First-principles data

Ca3CuON2 (P4/mmm)
functional: r²SCAN
nearest neighbours (Cu–N): 1.79 Å
nearest neighbours (Ca–O): 2.33 Å

Sn2CoSc2 (#72)
functional: r²SCAN
nearest neighbours (Co–Sn): 2.59 Å
nearest neighbours (Sc–Co): 2.68 Å

Al4CuPt3Ca2 (#115)
functional: r²SCAN
nearest neighbours (Cu–Al): 2.47 Å
nearest neighbours (Pt–Al): 2.47 Å
nearest neighbours (Ca–Al): 3.26 Å

Ni2La5Sb (#140)
functional: r²SCAN
nearest neighbours (La–Ni): 3.00 Å
nearest neighbours (La–Sb): 3.43 Å

BaAu4In2Al (R-3m)
functional: r²SCAN
nearest neighbours (Au–Al): 2.70 Å
nearest neighbours (Au–In): 2.71 Å
nearest neighbours (Ba–Au): 3.49 Å

AgRb2SbS4 (#14)
functional: r2SCAN+rVV10
nearest neighbours (Sb–S): 2.34 Å
nearest neighbours (Ag–S): 2.51 Å
nearest neighbours (Rb–S): 3.28 Å

ReMgEu2O6 (#14)
functional: r²SCAN
nearest neighbours (Re–O): 1.94 Å
nearest neighbours (Mg–O): 2.05 Å
nearest neighbours (Eu–O): 2.40 Å

Sc2V3Ge4 (Pnma)
functional: r²SCAN
nearest neighbours (V–Ge): 2.50 Å
nearest neighbours (Ge–Ge): 2.55 Å
nearest neighbours (Sc–Ge): 2.69 Å